Simulation summary

monoclinic GeSiSe₃ (space group P2₁/c) was studied in r2SCAN+D4, where its net magnetic moment μ equals 0.00 μB/atom.
hexagonal Ti₁₀Ga₃Sb₃ (space group P-62m) was studied in r2SCAN, where its net magnetic moment μ equals 0.00 μB/atom.
Within r2SCANh, orthorhombic K₃In₂Te₄ (space group Pnnm) is found to have a net magnetic moment μ of 0.00 μB/atom.
ThCuAl2 (space group Cmcm) was studied in r2SCAN, where its net magnetic moment μ equals 0.00 μB/atom.
Within r2SCAN+D4, 1T-TiSeS is found to have a net magnetic moment μ of 0.00 μB/atom.
Sc12Cu5In (space group Immm) was studied in r2SCAN, where its net magnetic moment μ equals 0.00 μB/atom.
Within r2SCAN, BaBeF4 (space group Pnma) is found to have a net magnetic moment μ of 0.00 μB/atom.
Within r2SCAN+rVV10, tetragonal Ce₂MgNi₂ (space group P4/mbm) (remark: the magnetic order is undecided) is found to have a net magnetic moment μ of 0.21 μB/atom.
Within r2SCAN, orthorhombic Cu₂SiO₃ (space group P2₁2₁2₁) is found to have a net magnetic moment μ of 0.00 μB/atom.
monoclinic Ni₇Si₃ (space group C2/m) was studied in r2SCAN, where its net magnetic moment μ equals 0.00 μB/atom.
Within r2SCAN, rhombohedral LuNbC₂ (space group R-3m) is found to have a net magnetic moment μ of 0.00 μB/atom.
Zn16HfTi7O32 (space group C2/m) was studied in r2SCANh, where its net magnetic moment μ equals 0.00 μB/atom.
Sc5Ru3 (space group P63/mcm) was studied in PBEsol, where its net magnetic moment μ equals 0.00 μB/atom.
monoclinic Bi₇TiSb₂₄S₄₈ (space group Cm) was studied in r2SCAN+rVV10 (remark: the magnetic order is undecided), where its net magnetic moment μ equals 0.01 μB/atom.
orthorhombic Gd₄O₄Se₃ (space group Amm2) was studied in r2SCAN, where its net magnetic moment μ equals 0.00 μB/atom.
Ag2HgSiSe4 (space group I-42m) was studied in PBEsol, where its net magnetic moment μ equals 0.00 μB/atom.
Ba3O2 (space group I41md) was studied in r2SCAN, where its net magnetic moment μ equals 0.00 μB/atom.
Within r2SCAN+U, α-nickel(II) molybdate (space group C2/m) (remark: the magnetic order is undecided) is found to have a net magnetic moment μ of 0.33 μB/atom.
Within r2SCAN, orthorhombic SrSc₂O₄ (strontium scandate) (space group Cmcm) is found to have a net magnetic moment μ of 0.00 μB/atom.
Within HSE06, hexagonal Sr₃GaN₃ (space group P6₃/m) is found to have a net magnetic moment μ of 0.00 μB/atom.
Within r2SCAN+rVV10, tetragonal K₂ZnGeTe₄ (space group I-42m) is found to have a net magnetic moment μ of 0.00 μB/atom.
monoclinic BaMn₃O₆ (space group C2) was studied in r2SCAN, where its net magnetic moment μ equals 0.10 μB/atom.
Within r2SCAN+rVV10, orthorhombic Pd₂TlTe (space group Pbcm) is found to have a net magnetic moment μ of 0.00 μB/atom.
Within r2SCAN, monoclinic W₂As₃ (space group C2/m) is found to have a net magnetic moment μ of 0.00 μB/atom.
orthorhombic Y₄Ni₂C₅ (space group Pmm2) was studied in r2SCAN, where its net magnetic moment μ equals 0.00 μB/atom.
triclinic TlAl₇Te₁₆O₄₄ (space group P1) was studied in r2SCAN, where its net magnetic moment μ equals 0.00 μB/atom.
Within PBEsol, tetragonal In₂GeSe (space group I-42d) is found to have a net magnetic moment μ of 0.00 μB/atom.
orthorhombic Y₃GeN (space group Cmcm) was studied in r2SCAN, where its net magnetic moment μ equals 0.00 μB/atom.
Mg3In2Se6 (space group Cc) was studied in r2SCAN, where its net magnetic moment μ equals 0.00 μB/atom.
Within HSE06+D3, triclinic Al(CH₄ON₂)(CH₄PO₃N₂)(CH₅PO₃N₂)₂(OH)₂ (space group P1) is found to have a net magnetic moment μ of 0.00 μB/atom.
Within r2SCAN+rVV10, hexagonal Na₃Ca₃AlSb₄ (space group P6₃mc) is found to have a net magnetic moment μ of 0.00 μB/atom.
orthorhombic LiAc₂Ge₃ (space group Fmmm) was studied in r2SCAN+rVV10, where its net magnetic moment μ equals 0.00 μB/atom.